Calculations on In1 Ni2 Zn1 in No. 139 with PBEsol yield a density of states within about 0.4 eV of the Fermi level of 0.549 states/eV per atom.
With PBEsol, we obtain for UNi2Ge2 in I4/mmm a density of states within about 0.4 eV of the Fermi level of 1.663 states/eV per atom and a largest spin moment on one atom of 1.795 μB.
With PBEsol, we obtain for a Pd-for-Rh substitution in Hf1 Ni2 Rh1 in No. 123 (sublattice concentration 1/8) a density of states within about 0.4 eV of the Fermi level of 0.834 states/eV per atom, a net spin moment of the cell of 0.000 μB and a largest spin moment on one atom of 0.000 μB.
With rVV10, we obtain for neutral Nb on the Ta site in Nb1 S8 Ta2 W1 in No. 187 (calculated in a cell of 36 atoms) a density of states within about 0.4 eV of the Fermi level of 0.521 states/eV per atom.